Computed values

[revTPSS] Hf2Ni8As3P in Amm2, no. 38 (remark: doubtful: it includes the strain energy of another functional's geometry): E_mix (ref. HfNi4As2 and HfNi4P2, both P42/mnm) = 3.557 meV/atom
[DFT (LDA)] 1T-HfS2 in P-3m1, sheet, 1 layer: ionization potential (IP) = 6.40 eV
[PW91] wurtzite BeO (11-20) in P6_3mc, no. 186, 10.8-Å-thick slab (remark: doubtful: it includes the strain energy of another functional's geometry): specific surface energy = 1.41 J/m²
[vdW-DF] C14 YOs2 (10-10), 9.1-Å-thick slab: average DOS within approximately ±0.2 eV of the Fermi level = 1.275 states/eV per atom
[AM05] zirconium tungsten nitride ZrWN2 in P3, no. 143, hafnium incorporated on the zirconium sublattice (3-fold site), site fraction 1/9 (remark: doubtful: it includes the strain energy of another functional's geometry): substitution energy = 0.07 eV
[DFT-PBE] tetragonal InTe (100) in I4/mcm, no. 140, 12.9-Å-thick slab: ionization potential (IP) = 4.94 eV
[DFT-PBE] Ge2CSi7 in Cm, no. 8: average distance between Ge and its 4 nearest neighbours = 2.393 Å, average distance between C and its 4 nearest neighbours = 2.027 Å
[DFT-PBEsol] LaYTe6, neutral Te vacancy (next to 2 La and 4 Te) in a sheet, 32-atom cell, from the pure elements (remark: doubtful): defect formation energy = 0.90 eV